DFT results

When Sn-doped Σ5 (310)[001] symmetric tilt grain boundary in fcc Rh (segregant areal density 1.09 nm^-2) is calculated with RPBE (remark: the same calculation in r2SCAN missed its lab check), the min. E_seg, E(most stable segregation site) − E(most stable site in bulk Rh) is -0.53 eV.